- scheelite-type barium molybdate(VI), biaxial ε∥ = +3%, (001) plane: B3PW91 calculated energy gap 5.96 eV; vs lab value: unstrained BaMoO4 (scheelite, I41/a): optical gap 4.47 eV (powder, ball-milled 30 min at 850 rpm, crystallite size 27 nm, UV-Vis absorption)
- La₂MnIr₂ (space group C2/m): HSE06 net magnetic moment μ 0.00 μB per atom
- TlCuSe (space group P6₃/mmc): PBEsol lowest optical-branch frequency at the BZ center (negative for an imaginary mode) 33.09 cm⁻¹, reflectance R at λ = 589 nm 46.83 %, real part of the complex refractive index at 589 nm 4.826, absorption index k at 589 nm 1.538, real part of the complex refractive index at 193 nm 1.285, absorption index k at 193 nm 1.971
- Al₂Ga₂P₃As (space group P3m1): PBEsol+D3(BJ) (remark: doubtful: it includes the strain energy of another functional's geometry) E_form -0.38 eV/atom